First-principles data

When the point defect Cu<sub>Hf</sub> in cotunnite HfO<sub>2</sub> (25% Cu) is calculated with CAM-B3LYP (remark: doubtful: the moment doesn't fit the electron count, so bands are partly filled on this k-mesh), the theoretical largest E<sub>g</sub> near the Fermi energy is 3.520 eV, the theoretical ε(lowest unoccupied) − ε(highest occupied) is 0.000 eV, the total magnetic moment per cell is 1.25 μ_B and the maximum local spin moment is 0.794 μ_B. Experimentally, undoped HfO2 (phase not stated) has a band gap of 5.8 eV (approximate).

We ran DD-PBE0 on the point defect S<sub>Br</sub> (5-fold site) in HfRb<sub>2</sub>ClBr<sub>5</sub> (space group I4mm, tetragonal) (1 in 20) and found that its theoretical largest E<sub>g</sub> near the Fermi energy is 3.711 eV, its theoretical ε(lowest unoccupied) − ε(highest occupied) is 3.711 eV, its total magnetic moment per cell is 1 μ_B and its maximum local spin moment is 0.614 μ_B.

We ran PBEsol+D3(BJ) on Zn<sub>5</sub>Mg<sub>2</sub>O<sub>7</sub> (space group Immm, orthorhombic) and found that its theoretical largest E<sub>g</sub> near the Fermi energy is 1.553 eV and its theoretical ε(lowest unoccupied) − ε(highest occupied) is 1.553 eV.

When the point defect Bi<sub>Te</sub> in ScRbTe<sub>2</sub> (space group R-3m, rhombohedral) (1 in 14) is calculated with HSE06, the theoretical largest E<sub>g</sub> near the Fermi energy is 1.243 eV and the theoretical ε(lowest unoccupied) − ε(highest occupied) is 0.000 eV.